Formula & Symmetry & Case & Theory & Result \\
\hline
Ta3Nb2C5 & Immm & +2.25% biaxial strain in the (010) plane & DFT-r2SCAN & longest center-to-vertex distance in the Nb coordination polyhedron 2.306 Å; strain component in the direction normal to (010) -0.722 % \\
PtSn2ZrSe8 & P2/m & at p = 1 GPa & HSE06+D3 & cell volume per atom 24.6 Å³ per atom \\
AlHf3 & Pm-3n & - & DFT-HSE06 & cell volume per atom 20.8 Å³ per atom \\
HfAu3NaTe4 & P-43m & - & DFT-PBEsol & calculated bandgap energy 0.56 eV \\
GaFeLu2C & P4/mmm & - & optB86b-vdW & density of states within about 0.2 eV of the Fermi energy 0.604 states/eV per atom \\
CsMnCl3 & Pm-3m & +3% biaxial strain in the (001) plane & LDA+U & net spin moment 0.00 Bohr magnetons per atom \\
GaSeTe & P1 & - & DFT-r2SCAN & harmonic mean of the directional hole effective masses 0.354 m_e; G_Hill 16.89 GPa; Young's modulus E in the Hill approximation 41.70 GPa; Poisson's ratio (Voigt–Reuss–Hill average) 0.234; longitudinal wave velocity of the polycrystalline aggregate 2.991 km/s \\
VNbLi2Te4 & P-6m2 & - & DFT-PBEsol & stiffness matrix element C13 33.29 GPa; stiffness matrix element C33 77.84 GPa; stiffness matrix element C44 35.44 GPa; Poisson's ratio (Voigt–Reuss–Hill average) 0.231; longitudinal wave velocity of the polycrystalline aggregate 3.984 km/s; transverse wave speed c_T in a polycrystalline solid 2.358 km/s \\